Simulation summary

compound; case; theory; lowest optical-branch frequency at the BZ center (negative for an imaginary mode) [1/cm]
tetragonal LaOBiS2; +0.75% axial strain in the [110] direction; PET-MAD-S 1.6+D3(BJ) (machine-learned potential); -27.47